Crystal & Case & Functional & Remark & Solution energy relative to a free tungsten atom [eV] \\
\hline
additional W atom in phosphosilicate glass (PSG) containing one P atom for every eight Si atoms & charge 0, mean over cells' lowest sites & DD-PBE0 on r²SCAN geometries & not checked against measurements; the glass is a bond-switching model & -3.35 \\